Within r2SCAN on HSE06 geometries, carbon in an interstitial position in wurtzite aluminum nitride (charge +3, spin 1/2, about C3v symmetry, nucleus: Al with 3 N at 1.83 to 1.85 Å, 3.86 Å from the atom with the most spin, mean of 3 alike) (remark: this charge is never the stable one; a lower, rearranged state exists) is found to have an aluminum-27 nuclear quadrupole coupling eQV_zz/h of 25.6 MHz and a N↑ − N↓ in the atom's Voronoi cell of 0.008 electrons.

A defect pair of magnesium incorporated on the aluminum sublattice and a vacancy on the aluminum sublattice in alpha-aluminium oxide (charge -1, spin 1/2, about C1 symmetry, nucleus: Al with 6 O at 1.82 to 2.03 Å, 1.86 Å from the atom with the most spin) was studied in hybrid DFT (HSE06) (remark: the ground state is unsure), where its aluminum-27 nuclear quadrupole coupling eQV_zz/h equals -1.86 MHz, its η_EFG equals 0.52, its N↑ − N↓ in the atom's Voronoi cell equals -0.004 electrons, its s-projected spin magnetization within the atom's PAW sphere equals -0.002 electrons and its p-projected spin magnetization within the atom's PAW sphere equals -0.004 electrons.

Within hybrid DFT (HSE06), a defect pair of aluminum incorporated on the silicon sublattice and carbon incorporated on the silicon sublattice in alpha-quartz silicon dioxide (P3_221) (charge 0, spin 1/2, about C1 symmetry, nucleus: Al with 4 O at 1.70 to 1.84 Å, part of the defect, 3.62 Å from the atom with the most spin) is found to have an aluminum-27 nuclear quadrupole coupling eQV_zz/h of 13.2 MHz, a η_EFG of 0.10 and a N↑ − N↓ in the atom's Voronoi cell of 0.000 electrons.